{"formula": "NH(ads) → H(ads) + N(ads) on Ru(0001) at 5.9 nm⁻² NH precoverage", "case": "1.02 nm² cell", "xc": "RPBE//rev-vdW-DF2", "E_a from the adsorbed reactant [eV]": 1.32, "activation energy of the reverse reaction from the separately adsorbed products [eV]": 1.42, "E_TS(covered) − E_TS(clean), both relative to the gas phase [eV]": 0.62}
{"formula": "surface reaction CH3CH2CH2_ads → CH3CHCH2_ads + H_ads on single-crystal Mo(111)", "xc": "harmonic transition-state theory on optB88-vdW//rev-vdW-DF2", "remark": "the same calculation in rev-vdW-DF2 missed its lab check on barriers", "200 °C forward rate constant, log10(k/s⁻¹)": 9.2, "300 °C forward rate constant, log10(k/s⁻¹)": 9.9, "400 °C forward rate constant, log10(k/s⁻¹)": 10.4, "log10 of the reverse reaction rate per site in s⁻¹ at unit coverages and 300 °C": 6.0}
{"formula": "single interstitial Mn atom in a-SiO2", "case": "charge +3, Fermi level at mid-gap, mean over cells' lowest sites", "xc": "HSE06 on r²SCAN geometries", "remark": "not checked against measurements; a learned potential made the glass", "solution energy with a gas-phase Mn atom as reference [eV]": 3.34}
{"formula": "β-gallium(III) oxide", "case": "C substitutional on O neighboring H at an interstitial site, charge -1, on the O site with 3 Ga at 1.84 to 1.94 Å", "xc": "r²SCAN", "remark": "such values missed their lab check", "initial-state O 1s core-level shift (CLS) in binding energy vs. pristine bulk, mean over 2 atoms 2.6 Å from the defect centre [eV]": -0.34, "initial-state O 1s core-level shift (CLS) in binding energy vs. pristine bulk, mean over 2 atoms 2.7 Å from the defect centre [eV]": -0.56, "initial-state chemical shift of the oxygen 1s binding energy for one atom 3.0 Å from the centre of the defect, referenced to the perfect lattice [eV]": -0.86, "initial-state chemical shift of the oxygen 1s binding energy for one atom 3.2 Å from the centre of the defect, referenced to the perfect lattice [eV]": -0.48, "initial-state chemical shift of the oxygen 1s binding energy for one atom 3.3 Å from the centre of the defect, referenced to the perfect lattice [eV]": -0.28, "initial-state chemical shift of the oxygen 1s binding energy for one atom 3.4 Å from the centre of the defect, referenced to the perfect lattice [eV]": -0.48}
{"formula": "diamond cubic silicon", "sg": "Fd-3m, No. 227", "case": "Zn at an interstitial site, charge +1, spin 1/2, about Td symmetry, nucleus: Si with 4 Si at 2.35 to 2.36 Å, 9.73 Å from the atom with the most spin, mean of 12 alike", "xc": "r²SCAN on HSE06 geometries", "remark": "probably depends on the cell's size", "local spin population from Voronoi analysis [electrons]": 0.005}
{"formula": "rearranged form of bare β-Si3N4(0001)", "case": "recoil ejection of N from the surface, kick 25° from the outward normal at a random open azimuth to the N atom, which has 2 N-Si bonds to the surface and is outermost, 1.50 nm² cell at 0 K, one trajectory after a recoil of 9.981 eV", "xc": "r²SCAN molecular dynamics", "change in potential energy ΔU at t = 5.5 fs [eV]": 1.53, "change in potential energy ΔU at t = 10.93 fs [eV]": 4.23, "change in potential energy ΔU at t = 19.22 fs [eV]": 6.05, "change in potential energy ΔU at t = 32.82 fs [eV]": 7.21, "change in potential energy ΔU at t = 53.47 fs [eV]": 7.99}
{"formula": "low-density amorphous InGaZnO4 (4.75 g/cm³) containing one interstitial O2 molecule", "case": "at a site beside a void where it rests at charge 0 as a triplet O2 molecule, with O bonded to no metal, and O bonded to no metal, Fermi level at the conduction band minimum, against O2 gas", "xc": "r²SCAN", "remark": "a learned potential made the glass; not checked against measurements, and a related check on crystals missed; without dispersion; one site in one model; in a larger cell the conduction band may take its electrons; includes a lasting rearrangement of the glass", "defect formation energy, q = -2 [eV]": -0.17}
{"formula": "COH(a) → CO(a) + H(a) on the Al-terminated (100) face of RuAl", "xc": "rev-vdW-DF2", "remark": "not checked against measurements", "reaction energy for separately adsorbed reactants and products [eV]": -0.90}